First-principles data

ωB97M-V//ωB97X-D3(BJ) predicts that the gas-phase dissociation Co(allyl)⁻ → Co⁻ + allyl (remark: not checked against measurements; a ground state's spin is unsure) has a dissociation energy at 0 K of 1.61 eV.

a mean-field microkinetic model on RPBE//rev-vdW-DF2 (worse than guessing on published processes) gives thermal ALD of IrAl on Al/Ir-terminated IrAl(110) from IrCp(CO)2, then Al(CH3CH(CH2)CH3)3 (doses: 10 Pa for 2 s then 100 Pa for 10 s, with 5 s purges) (remark: this model missed its lab check; the model has no sink for the precursor's carbon, so any that stays limits growth; no growth of IrAl, with solid C favoured; that may be false, as this functional puts deposition too far uphill) a net Al growth per cycle (400 °C) of 0.00 atoms/nm² and a net Ir growth per cycle (400 °C) of 0.00 atoms/nm².

r²SCAN+rVV10 gives monoclinic (P21/c) Hf0.5Zr0.5O2 with Be on 3.12% of the cation sites and compensating vacancies on 1.56% of the O sites (clamped to the polar phase's (001) plane at 0% biaxial strain, in its own lowest orientation, one quasi-random Zr16Hf15BeO63 cell) a volume per cation site of 34.40 Å³ and a mean in-plane stress (positive if tensile) of -0.5 GPa.

PBEsol + a wind-force scattering model gives the hop of a single Ru impurity into an adjacent Mo vacancy in Mo in Im-3m (jump distance 2.73 Å, fractional displacement (0.5, 0.5, 0.5)) (remark: the same calculation in r2SCAN missed its lab check; its sign is often wrong in transition metals) an electron-wind coefficient K, the wind's effective charge times the resistivity (negative if pushed along the electron flow) (current along the jump) of -140 μΩ cm.

r²SCAN+rVV10 predicts that the removal of one surface atom as H2O(g) on originally adsorbate-free (101) facet of anatase TiO₂ after an uptake of 2.6 HBr per nm² (1.16 nm² supercell) (remark: not checked against measurements; an upper bound) has a removal energy (at the easiest site found, with any ligands taken from the surface) of 1.45 eV.

rev-vdW-DF2 predicts that SiFCH₃ adsorbed on δ-Ni₂Si(100) (b < a < c setting) with Ni termination (remark: this method missed its lab check) has a formation energy (against CH4(g), SiH4(g), HF(g) and H2(g)) of -1.95 eV.

r2SCAN predicts that a Ga atom (neighbours O at 1.87, 1.89, 1.91, 1.96 and 2.14 Å; nearest metal Zn at 2.78 Å; 4.55 Å from the defect) at an O vacancy (charge +1; the missing O was bonded to 1 Ga and 3 Zn; nearest metals Ga at 1.9 Å, Zn at 2.5 Å, Zn at 2.6 Å, Zn at 2.7 Å and Ga at 3.6 Å) in a-GaZnO (Ga:Zn = 1:1) (remark: not checked against measurements; a learned potential made the glass; this method's Ga and In couplings were 30 to 70% too small in two measured radicals; the isotropic part lacks core polarization; this form is never the stable one in HSE06) has an isotropic ⁶⁹Ga hyperfine coupling of 78.3 MHz, a principal ⁶⁹Ga hyperfine value (smallest in size) of 74.5 MHz, a principal ⁶⁹Ga hyperfine value (middle in size) of 75.1 MHz and a principal ⁶⁹Ga hyperfine value (largest in size) of 85.2 MHz.

r²SCAN-D4//ωB97X-D3(BJ) predicts that the gas-phase dissociative electron attachment e⁻ + TiCl2(OMe)2 → TiCl2(OMe) + OCH3⁻ (remark: not checked against measurements) has a thermochemical threshold energy at 0 K of 2.72 eV.

PBEsol ΔSCF on r²SCAN+rVV10 geometries predicts that an O atom (in C4H12HfO4; bonded to C and Hf, and to Si of the surface; one of 2 alike) of reacted Hf(OMe)4 (turned into C4H12Cl2HfO4 (with Cl2 from the slab, on Si)) on Cl–Si(100)(2×1) with one Si–Cl bond per dimer atom (adsorbate coverage of 0.85 per nm²) (remark: not checked against measurements; other products may be lower) has a core-level O 1s binding-energy shift (relative to O bonded to C and Hf in gaseous Hf(OMe)4) of 0.89 eV.

HSE06 gives a B–H defect pair (B_Si–Hᵢ) in sinoite (Si₂N₂O) (most favourable atomic arrangement for each defect charge) (remark: the supercell may bias an open shell's anisotropy; not checked against measurements) a slope of the formation energy with tensile biaxial strain in the (001) plane (charge +1, Fermi level at the valence band top) of 223 meV/% and a slope of the formation energy with tensile strain under uniaxial stress along [100] (charge +1, Fermi level at the valence band top) of 90 meV/%.

r²SCAN+SOC + Boltzmann transport with a constant mean free path gives Pd₂Ga in Pnma (DFT-r2SCAN optimised structure, b0 < a0 < c0) (remark: the same calculation in r2SCAN missed its lab check) an apparent carrier density from the size of the mean Hall coefficient at 295 K of 7.95 ×10²² cm⁻³ and a Hall mobility at 295 K per nm of mean free path of 0.599 cm²/(V s).

ωB97M-V//ωB97X-D3(BJ) gives gaseous GeBr4 (name: germanium tetrabromide) (remark: not checked against measurements) an adiabatic ionization energy of 10.28 eV, a vertical electron affinity of 1.27 eV, an adiabatic electron affinity of 2.26 eV and an anion vertical detachment energy of 3.44 eV.

PBEsol ΔSCF on r²SCAN geometries gives a C–H defect pair (C_O–Hᵢ) in bixbyite In₂O₃ (charge -1, atom: In with 1 C at 2.15 Å and 5 O at 2.20 to 2.28 Å, 2.2 Å from the defect) (remark: such values missed their lab check, which had only other elements) a core-level In 3d binding-energy shift (relative to the same site in the perfect crystal) of -0.68 eV and a core-level In 3d binding-energy shift (relative to the mean over In's sites in the perfect crystal) of -0.67 eV.

HSE06 (partly with r²SCAN force constants) + T-matrix and Boltzmann transport gives C replacing Al in wurtzite AlN in P6₃mc (+1 charge state, 1 × 10²⁰ defects per cm³, excluding phonon scattering by free carriers) (remark: the same calculation in r2SCAN missed its lab check on dopants that give free carriers; the defect's scattering is probably a little low) a mean phonon-defect scattering rate from the force-constant change alone (2 THz) of 0.051 ns⁻¹, a mean phonon-defect scattering rate from the force-constant change alone (3 THz) of 0.38 ns⁻¹, a mean phonon-defect scattering rate from the force-constant change alone (4 THz) of 1.7 ns⁻¹, a mean phonon-defect scattering rate from the force-constant change alone (6 THz) of 14 ns⁻¹, a mean phonon-defect scattering rate from the force-constant change alone (8 THz) of 67 ns⁻¹ and a mean phonon-defect scattering rate from the force-constant change alone (12 THz) of 80 ns⁻¹.

r2SCAN predicts that a Zn atom (bonded to 4 O; to 5 O without the defect; 2.61 Å from the defect) at an O vacancy holding one H (charge -1; as H on metal; the missing O was bonded to 2 In and 2 Zn; nearest metals In at 1.5 Å, In at 2.1 Å, Zn at 2.5 Å, Zn at 2.6 Å and Ga at 3.9 Å) in amorphous InGaZnO4 of low density (5.24 g/cm³) (remark: such values missed their lab check; a learned potential made the glass; metals trap two of the electrons, and in HSE06 such forms are almost never as stable as charge +1) has a quadrupole coupling C_Q of ⁶⁷Zn of 19.1 MHz and a field-gradient asymmetry η of 0.87.

HSE06 on r²SCAN geometries gives Te-substituted 3C-SiC (F-43m, 1.56% of the Si sublattice, dopant concentration 7.6×10²⁰ cm⁻³) (periodically repeated neutral dopants, lattice constants fixed at the undoped r2SCAN values, no SOC) (remark: this method missed its lab check) a theoretical change in the band gap on doping (between the host-like band edges) of -0.119 eV.